DFT results

Pb₂SbNbO₆ (Amm2, #38), biaxially strained by +2.4% in the (001) plane, cell otherwise fixed by HSE06@PBE → computed minimum direct band gap 1.721 eV
PtCuAsS₂ (Cmc2₁, #36), -2.4% [010] uniaxial strain by r²SCAN → energy difference ΔE with respect to the unstrained lattice 3.894 meV/atom, uniaxial stress σ (positive in tension) -2.992 GPa
Sc2TaNbSe6 (R3) by PBE → cell volume per atom 23 A^3/atom
ordered Ba₀.₅Sr₀.₅VO₃ (P4/mmm, #123) by LDA (remark: doubtful: it includes the strain energy of another functional's geometry) → ΔEf -3.4 eV per atom